Computed values

According to r2SCAN meta-GGA, body-centered cubic tantalum has a 5d-projected local density of states at the Fermi level per eV per tantalum atom of 1.04.